LDA gives a film, in (10-10) orientation, of Fe2 Ni1 (~10 Å thick ({211} of the parent cubic lattice)) a vacuum work function of 4.55 eV.

PBE predicts that tungsten incorporated on the vanadium sublattice (next to 4 C and 2 N) in C1 N1 V2 (space group P4/mmm, tetragonal) (1 of 16 replaced) has an average DOS within approximately ±0.4 eV of the Fermi level of 0.696 states/eV per atom.

LDA gives the (10-10) surface of VTaC2 (space group R-3m) (3.6 Å film) an average DOS within approximately ±0.2 eV of the Fermi level of 0.608 states/eV per atom.

PBE gives InScAl2O6 (space group R3) (remark: doubtful) a m_h* (harmonic average over directions) of 4.345 m_0.